First-principles data

[PBEsol] NbOI2-type NbOClBr monolayer with Cl-bridged metal dimers (Cl and Br alternating on the bridges), in a form with the metals paired across the other halogen, from a polar start, on its own relaxed lattice (remark: not checked against measurements): ΔE relative to the polar phase = 34.22 meV per 8-atom cell
[r²SCAN+rVV10//rev-vdW-DF2] solid Er(C11H20N2)(C11H19N2)3 (C11H20N2 has SMILES CC(C)(C)c1cc(C(C)(C)C)[nH]n1, C11H19N2 has SMILES CC(C)(C)c1cc(C(C)(C)C)[n-]n1), molecular crystal, space group P21/c, Z = 4 in the primitive cell (remark: the same calculation in rev-vdW-DF2 missed its lab check on differences between like compounds): magnitude of the static lattice energy (vibrations neglected) = 199.2 kJ mol⁻¹, subl. enthalpy (298 K, ΔE_static − 2RT approximation) = 194.3 kJ mol⁻¹
[r2SCAN] interstitial O near the HfO2/GaN(0001) interface, 3.3 Å into the GaN from interface 1, the Ga face, (0001), of GaN against HfO2, bonded to 4 Ga at charge +2, bonded to 2 Ga + 1 N at charge 0, Fermi level at the VBM of GaN, against O2 molecules (remark: one site in one model; includes a wider rearrangement of the stack; the defect moves or rebonds away from this site; not checked against measurements): formation energy (q = +2) = -0.26 eV, formation energy (q = +1) = 0.66 eV
[PBEsol on HSE06 geometries] HfO2 in Pca21, Lu on Hf's site, charge 0, spin 1/2, about C1 symmetry, nucleus: Hf with 7 O at 2.03 to 2.21 Å, 2.18 Å from the atom with the most spin (remark: a lower, rearranged state exists; the defect's images may have set the spin's place; the electron may be partly the host's own): net spin within the atom's Voronoi cell = -0.011 electrons